| Formula | Symmetry | Case | Method | Remark | Result |
|---|---|---|---|---|---|
| Sr2SnS4 | Ama2 | valence-band holes | HSE06 with spin–orbit coupling | - | thermopower S with 1e+18 carriers/cm³ at 300 K 646 uV/K; thermopower S with 1e+19 carriers/cm³ at 300 K 449 uV/K; thermopower S with 1e+20 carriers/cm³ at 300 K 258 uV/K; thermopower S with 1e+21 carriers/cm³ at 300 K 95 uV/K |
| Ca2Bi2O5 | P21/c | conduction electrons | HSE06 with spin–orbit coupling | - | thermopower S with 1e+18 carriers/cm³ at 300 K -574 uV/K; thermopower S with 1e+19 carriers/cm³ at 300 K -376 uV/K; thermopower S with 1e+20 carriers/cm³ at 300 K -187 uV/K; thermopower S with 1e+21 carriers/cm³ at 300 K -36 uV/K |
| cubic BaSnO3 | Pm-3m | electrons | r2SCAN with spin–orbit coupling | - | thermopower S with 1e+18 carriers/cm³ at 300 K -286 uV/K; thermopower S with 1e+19 carriers/cm³ at 300 K -115 uV/K; thermopower S with 1e+20 carriers/cm³ at 300 K -30 uV/K |
| LaYO2 | R-3m | valence-band holes | r2SCAN with spin–orbit coupling | The undoped crystal's own electrons and holes change the coefficient by 10 μV/K or more up to 10²⁰ per cm³ at 300 K, up to 10²¹ at 600 K and up to 10²¹ at 900 K, and the second set's often at heavier doping and lower temperature too. Those values, of which some even have their sign reversed, hang on the overlap, and on giving electrons and holes the same relaxation time. r2SCAN can close a real gap. HSE06 gives these bands no gap | thermopower S with 1e+18 carriers/cm³ at 300 K -13 uV/K; thermopower S with 1e+19 carriers/cm³ at 300 K -12 uV/K; thermopower S with 1e+20 carriers/cm³ at 300 K -2 uV/K; thermopower S with 1e+21 carriers/cm³ at 300 K 40 uV/K |
| ThTa2O7 | C2/m | valence-band holes | r2SCAN with spin–orbit coupling | - | thermopower S with 1e+18 carriers/cm³ at 300 K 632 uV/K; thermopower S with 1e+19 carriers/cm³ at 300 K 435 uV/K; thermopower S with 1e+20 carriers/cm³ at 300 K 244 uV/K; thermopower S with 1e+21 carriers/cm³ at 300 K 80 uV/K |
| Lu2Zr2O7 | C2/m | conduction electrons | HSE06 with spin–orbit coupling | - | thermopower S with 1e+18 carriers/cm³ at 300 K -402 uV/K; thermopower S with 1e+19 carriers/cm³ at 300 K -212 uV/K; thermopower S with 1e+20 carriers/cm³ at 300 K -68 uV/K |
| Al2TeO6 | P42/mnm | conduction electrons | r2SCAN with spin–orbit coupling | - | thermopower S with 1e+18 carriers/cm³ at 300 K -393 uV/K; thermopower S with 1e+19 carriers/cm³ at 300 K -203 uV/K; thermopower S with 1e+20 carriers/cm³ at 300 K -64 uV/K |
| KCu3Te2 | C2/m | conduction electrons | r2SCAN with spin–orbit coupling | The undoped crystal's own electrons and holes change the coefficient by 10 μV/K or more up to 10¹⁸ per cm³ at 900 K, and the second set's often at heavier doping and lower temperature too. Those values hang on the gap, and on giving electrons and holes the same relaxation time. r2SCAN usually makes a gap too narrow. HSE06 gives these bands a gap of 1.28 eV | thermopower S with 1e+18 carriers/cm³ at 300 K -280 uV/K; thermopower S with 1e+19 carriers/cm³ at 300 K -126 uV/K; thermopower S with 1e+20 carriers/cm³ at 300 K -106 uV/K; thermopower S with 1e+21 carriers/cm³ at 300 K -31 uV/K |